Simulation summary

Within LDA, rhombohedral AgIO3 in R3m is found to have an energy of formation of -0.41 eV per atom. Experiment gives AgIO3 (Pca21) a formation enthalpy of -171.1 kJ/mol (298 K). In5ScN6 in P31m was studied in r²SCAN (remark: doubtful: two programs disagree under PBEsol), where its energy of formation equals -0.39 eV per atom. Within RPA@r2SCAN, tetragonal TaRu5Si4 in P4/mmm is found to have an energy of formation of -0.55 eV per atom. Within r2SCAN+D3(BJ), rhombohedral K3AuSeS in R3c is found to have an energy of formation of -1.15 eV per atom. Within PBEsol, rhombohedral La2GaCoO6 in R-3 is found to have an energy of formation of -2.54 eV per atom. Within PET-MAD-S 1.6 (machine-learned potential), monoclinic Sn5HgSe6 in C2/m is found to have an energy of formation of -0.37 eV per atom. Within r2SCAN+SOC, monoclinic Al8P5Sb3 in Pm (remark: doubtful: it includes the strain energy of another functional's geometry) is found to have an energy of formation of -0.50 eV per atom. TaW2N3 in Cm was studied in AM05 (remark: doubtful: it includes the strain energy of another functional's geometry), where its energy of formation equals -0.74 eV per atom. orthorhombic SrAu2AlSn in Imm2 was studied in HSE06, where its energy of formation equals -0.55 eV per atom. Within PBEsol, tetragonal Al2PSb in I-42d is found to have an energy of formation of -0.32 eV per atom. Within LDA, orthorhombic LaIr2B2 in Fddd is found to have an energy of formation of -0.73 eV per atom. orthorhombic Ta3MoW4 in Cmmm was studied in r²SCAN, where its energy of formation equals -0.09 eV per atom. Within LDA, orthorhombic In2Al2NSb3 in Pmm2 is found to have an energy of formation of -0.08 eV per atom. Within HSE06, monoclinic HgTl2PbCl4 in C2/m is found to have an energy of formation of -0.99 eV per atom. In2GaAl2Sb5 in Imm2 was studied in PBEsol, where its energy of formation equals -0.09 eV per atom. cubic Sn3AuN in Pm-3m was studied in HSE06, where its energy of formation equals 0.63 eV per atom.